First-principles data

Task: estimate the r²SCAN ΔSCF on r²SCAN+rVV10 geometries result for a surface Si atom (bonded to 3 Si, and to O of the adsorbate; 3.1 Å below the adsorbate-free surface's top heavy atom; one of 4 alike) beside reacted RuO4 (split into Ru (on Si) and 4 × O (on Si)) on Si(100)-(2×1), with one Cl on each dimer atom (coverage 0.85 per nm²) (remark: its lab check passed, but had no case like this; other products may be lower).
Answer: EB(Si 2p3/2) (adsorbate-free surface E_vac = 0, calibrated to one experimental line) 105.59 eV, Si 2p3/2 BE shift from the substrate signal 0.66 eV, initial-state component of the Si 2p3/2 binding energy shift with respect to the substrate line 0.48 eV and final-state component of the Si 2p3/2 CLS (referenced to the substrate line) 0.18 eV